## clean Ge(111)-2×2 adatom surface, reaction SiH3Cl(g) → SiH3* + Cl* (dissociative adsorption; SiH3 goes to the Ge rest atom and Cl to the Ge adatom) at an adatom and the nearest rest atom (bare Ge and bare Ge), cell cross-section 1.66 nm² parallel to the surface
HSE06-D3(BJ)//r2SCAN+rVV10 results
remark: r2SCAN+rVV10 missed its lab check on barriers
ΔE‡ (from the adsorbed state): 0.33 eV
transition-state energy relative to the separated reactants: -0.15 eV
ΔE‡_rev: 1.08 eV
max(Ej − Ei) over all states i and later states j of the reaction path: 0.33 eV

## α-cristobalite SiO2(101) at a hydroxyl coverage of 4.9 nm⁻² (one OH per silanol Si), reaction O-B(OEt)2* + H2O → O-B(OH)(OEt)* + EtOH (co-reactant's ligand exchange; following O-H* + B(OEt)3 → O-B(OEt)2* + EtOH; the grafted B is bonded to one O of the surface), calculated in a cell of 1.63 square nanometers
HSE06-D3(BJ)//r2SCAN+rVV10 with a ωB97M-V cluster correction results
remark: r2SCAN+rVV10 missed its lab check on barriers
intrinsic activation energy (adsorbed state to transition state): 0.93 eV
transition-state energy relative to the separated reactants: 0.21 eV
reverse activation barrier Ea,r with respect to the adsorbed products: 0.75 eV
overall energy barrier including desorption (largest rise from any state to a subsequent one): 1.04 eV

## Si(110) with H termination away from the reaction site, reaction SiCl4(g) → SiCl3* + Cl* (dissociative adsorption) at two top atoms that face each other across a trough (bare Si and bare Si), cell cross-section 1.25 nm² parallel to the surface
rev-vdW-DF2//r2SCAN+rVV10 results
remark: r2SCAN+rVV10 missed its lab check on barriers
ΔE‡ (from the adsorbed state): 0.37 eV
transition-state energy relative to the separated reactants: 0.05 eV
ΔE‡_rev: 2.33 eV
max(Ej − Ei) over all states i and later states j of the reaction path: 0.37 eV

## otherwise hydrogen-terminated diamond(111), reaction H(g) + F* → HF(g) (abstraction by a radical) at a surface C atom, H on an adjacent C, 0.88 nm² surface cell
rev-vdW-DF2//r2SCAN+rVV10 results
remark: r2SCAN+rVV10 missed its lab check on barriers
ΔE‡ (from the adsorbed state): 0.52 eV
transition-state energy relative to the separated reactants: 0.48 eV
Eb,rev referenced to the adsorbed products: 1.44 eV
overall energy barrier including desorption (largest rise from any state to a later one): 0.52 eV

## hydroxylated α-Al2O3(0001), with 15.3 bridging OH per nm², reaction O-AlEt2* + O3 → O-AlEt(CH2CH2-OOOH)* (oxidant's insertion; following O-H* + AlEt3 → O-AlEt2* + C2H6; the grafted Al is bonded to one O and one OH of the surface), 1.37 nm² cell
HSE06-D3(BJ)//r2SCAN+rVV10 results
remark: not checked against measurements; a barrierless path may exist; a lower path may exist; its electronic state is in doubt; one determinant describes ozone poorly
energy barrier from a local minimum to a saddle point, largest along the path: 0.26 eV

## bare TiO2(101) in the anatase structure, reaction NH3 → NH2* + H* (dissociative adsorption), calculated in a cell of 1.16 square nanometers
HSE06-D3(BJ)//r2SCAN+rVV10 results
remark: r2SCAN+rVV10 missed its lab check on barriers
intrinsic activation energy (adsorbed state to transition state): 1.34 eV
transition-state energy relative to the separated reactants: 0.08 eV
barrier ΔE‡ to the back reaction: 0.07 eV

## Si0.5Ge0.5(100)-(2×1), with one H on each dimer atom, etch step H(g) → H (on the site's neighbour Si), with the surface's Ge-Si parted (the first reaction of H• near the Si-Si back bond of (*GeH)(*Si)2SiH), near the site: one Si that starts bonded to Si at 2.35, Ge at 2.38, Ge at 2.40 and Ge at 2.41 Å, 1.22 nm² cell
r2SCAN+rVV10 results
remark: this method missed its lab check on barriers; another bond may react more easily; no saddle was found; one random arrangement of the alloy; semilocal DFT tends to lower or remove radicals' barriers
kinetic barrier from the starting point of the reaction pathway: 0.00 eV

## β-Si3N4(0001) with 6.0 NH2 and 6.0 NH per nm², etch step (*N)2Si(OH)2 + H3PO4(g) → (*N)Si(OH)2(OPO(OH)2)···*NH (H3PO4 adding across the Si-N back bond; once the site has reacted with 1 H2O; the site also has a dative bond to *NH2), 1.50 nm² cell
RPBE//r2SCAN+rVV10 results
remark: r2SCAN+rVV10 missed its lab check on barriers; a higher saddle may lie on the way
barrier height measured from the adsorbed state: 0.97 eV
transition-state energy relative to the separated reactants: 0.33 eV
reverse barrier from an intermediate: 0.40 eV
largest cumulative energy rise between any state and a later one on the reaction pathway: 1.03 eV

## hydroxylated monoclinic HfO2(-111), with 2.3 terminal OH and 2.3 bridging OH per nm², reaction O-H* + BH3 → O-BH2* + H2 (first ligand exchange), 1.31 nm² cell
rev-vdW-DF2//r2SCAN+rVV10 results
remark: r2SCAN+rVV10 missed its lab check on barriers; other bonds change too
intrinsic activation energy (adsorbed state to transition state): 0.70 eV
transition-state energy relative to the separated reactants: -1.18 eV
reverse activation barrier Ea,r with respect to the adsorbed products: 1.16 eV

## (110) face of In0.5Ga0.5As with no preadsorbed species, etch step *In + *AsH2 + HF(g) → *In-F + AsH3(g) (HF turning AsH2 into AsH3, with its F going to In; once the site has reacted with 2 HF), computational cell spanning 1.46 nm² in the surface plane
r2SCAN+rVV10 results
remark: not checked against measurements; a higher saddle may lie on the way; the alloy is an ordered stand-in; the barrier may be largely the molecule's release from another site; the saddle covers only a later part of the step
barrier height ΔE‡ above the adsorbed pre-reaction complex: 0.40 eV
transition-state energy relative to the separated reactants: -0.22 eV
overall energy barrier (largest increase from any state to a subsequent one, including desorption): 0.99 eV

## GaN (0001) slab carrying 0.75 F per top Ga, etch step *GaF + *N + HF(g) + H2O(g) → *GaF-F + *N-H + H2O(g), where F is shared with Ga (HF splitting its H-F bond over GaF and N, with H2O as the proton's relay), initial d(N–Ga) = 1.95, 1.97, 1.98, 1.99 Å at one N site, 1.05 nm² supercell
ωB97M-V//r2SCAN+rVV10 results
remark: not checked against measurements; a barrierless path may exist; a higher saddle may lie on the way; a lower path may exist; other bonds change too; the barrier may be largely the molecule's release from another site; the polar slab has an unscreened field; the saddle covers only a later part of the step
barrier height measured from the adsorbed state: 2.44 eV
transition-state energy relative to the separated reactants: -0.69 eV

## Nb2O5 in non-crystalline form, reaction Nb-O + H2S → Nb-SH + H-O of one molecule with one Nb-O bond, a single typical 2.01 Å bond between the attacked Nb (bound to 5 O) and the leaving O (bound to 2 Nb, bond angle 141°)
r2SCAN+rVV10 results
remark: barely checked against measurements; a learned potential made the glass; other bonds change too; probably about 0.2 eV too low, to judge by coupled cluster on molecules; the search is unsure in glasses with a metal; includes the molecule's move from another atom, where it may react more easily; the attacked bond doesn't fully break
barrier height from the molecule's lowest-energy configuration adjacent to the bond: 1.03 eV